[HSE06 (partly with r2SCAN force constants) + T-matrix and Boltzmann transport] zincblende AlAs (#216), point defect F_As, +2 charge state, F displaced from the lattice site on relaxation, without phonon–carrier scattering (remark: the same calculation in r2SCAN missed its lab check on dopants that give free carriers; the defect's scattering is probably a little low): lattice contribution to the thermal conductivity at room temperature with 1 × 10¹⁷ defects per cm³ = 99.5 W/(m·K), lattice component of the thermal conductivity at room temperature with 1 × 10¹⁸ defects per cm³ = 94.4 W/(m·K), κ_lat(300 K) at a defect concentration of 1×10¹⁹ cm⁻³ = 66.5 W/(m·K), lattice contribution to the thermal conductivity at room temperature with 1 × 10²⁰ defects per cm³ = 25.9 W/(m·K), phonon heat conductivity for 1 × 10²¹ defects per cubic centimeter at room temperature = 8.43 W/(m·K)
[PBE0-D3(BJ)/SMD//B3LYP-D4] aqueous cleavage of the Si-B bond of SiH2(OH)-BH3⁻ (a cluster model of boron-doped silicon) by HF2⁻, with 3 extra water molecules treated explicitly, 1 mol L⁻¹ etchant, direct pathway involving no adduct (remark: this method missed its lab check; continuum solvation is poor at so high a charge): reactant-complex free energy at 25 °C, referenced to the free reactants = 23.6 kJ mol⁻¹, free energy of TS1 (H transfer) relative to isolated reactants at 25 °C = 107.8 kJ mol⁻¹, free energy ΔG_int at 25 °C of the reaction intermediate prior to bond scission relative to the free reactants = 57.0 kJ mol⁻¹, Gibbs energy of the second transition state relative to the separated reactants (Si-F forms and Si-B breaks, 25 °C) = 65.9 kJ/mol, Gibbs energy ΔG of the post-reactive complex relative to the reactants at infinite separation (25 °C) = -74.2 kJ mol⁻¹
[HISS] beta-Ga2O3 (#12), point defect N_O, O site in a shell of 3 Ga, mean radius 1.91 Å, charge states +4 and +3 with net moments of 1 μB and 0 μB respectively (remark: it has rearranged away from the named sites; the same atoms are lower as another defect; one charge is never the lowest (negative U); the spin is unsure; such values missed their lab check): Eem^vert (e⁻ capture, initial q = +4) = 1.86 eV
[r2SCAN meta-GGA] wurtzite GaN (#186), chlorine interstitial migration, path: the lowest for long-range travel within one plane, charge -1 (remark: not checked against measurements): migration barrier = 1.27 eV